Calculated properties

Within r²SCAN+rVV10, RhIr(CN)4 (#87) is found to have an energy of formation of 0.3 eV per atom.
Within rev-vdW-DF2, Ba4AsO2 (#166) is found to have a theoretical band gap of 0.0 eV.
Ti8O15 (#12) was studied in GGA-PBEsol, where its shear modulus equals 68 GPa and its Young's modulus equals 182 GPa.
Within LDA, Sc5Ti4N7 (C2/m) is found to have a volume of 11 Å³ per atom.
Within r²SCAN, the (100) facet of Na2PdSnSe4 (#140) is found to have an ionization potential of 5.8 eV.
Within r²SCAN, InNbO3 (#160) is found to have a net moment of 0.0 μB per atom.
Sb(BF4)F4 (#63) was studied in HSE06, where its theoretical band gap equals 7.0 eV.
Within r²SCAN+rVV10, CaHgMo2O8 (P2/c) is found to have a density of 6.07 g/cm³, an energy above competing phases of 14 meV/atom and a cohesive energy of 5.32 eV/atom.
Within r²SCAN, the (20-3) facet of K3Sc7Zr3S15 (#8) is found to have a surface energy of 0.5 J/m².
Within r²SCAN+U, BaNiP2O7 (#2) is found to have a volume of 13 Å³ per atom.
Within r²SCAN, Ag2Te3O8 (#2) is found to have a bulk modulus of 46 GPa.
V2Mo15In2 (P4/mmm) was studied in r²SCAN, where its energy of formation equals 0.0 eV per atom.